Crystal; Symmetry; Method; Bulk modulus B0 [GPa]
monoclinic Au₃Sn₂Sb; C2/c; PBEsol; 77
orthorhombic Na₂CdCl₄; Cmmm; PBEsol; 18
tetragonal Ir₃Ge; I4/mcm; PBEsol; 312
orthorhombic Au₆Ag₅Cu; Immm; PBEsol; 150
FeCoPt4Ni6; Immm; EAM (force field); 201
monoclinic Ag₃Pd₂Sn; C2; PBEsol; 136
monoclinic Na₄SiCN₄; C2/m; PBEsol; 41
trigonal Sc₆Sn₂O; P3̄m1; PBEsol; 88
monoclinic tantalum(V) oxide (Ta₂O₅); C2/m; HSE06; 73
monoclinic Co₂NiPtB₄; Cm; r2SCAN; 296
tetragonal BaAu₂GaGe; P4/nmm; PET-OMat-S (machine-learned potential); 60
rhombohedral Nb₃V₃IrAu; R3; r2SCAN; 218